When a C dopant on a N site neighboring the H interstitial (C_N–H_i) in B1 N1 [F-43m, #216] (charge -1, spin 1/2, about Cs symmetry, nucleus: N with 4 B at 1.54 to 1.58 Å, 3.65 Å from the atom with the most spin) is calculated with r2SCAN on HSE06 geometries (remark: this charge is never the stable one; in a test radical the isotropic part was over 25% off the all-electron value), the ¹⁴N isotropic hyperfine coupling constant is 18.2 MHz and the dipolar hyperfine coupling T of ¹⁴N (A∥ = A_iso + 2T) is 0.63 MHz.

We ran r2SCAN on HSE06 geometries on Si on Al's site next to Zr on Al's site in wurtzite AlN [P63mc] (charge 0, spin 1, about C1 symmetry, nucleus: N with 1 Si at 1.71 Å, 2 Al at 1.86 to 1.92 Å and 1 Zr at 2.18 Å, 2.18 Å from the atom with the most spin) (remark: in a test radical the isotropic part was over 25% off the all-electron value) and found that its ¹⁴N isotropic hyperfine coupling constant is 4.57 MHz and its dipolar hyperfine coupling T of ¹⁴N (A∥ = A_iso + 2T) is 1.00 MHz.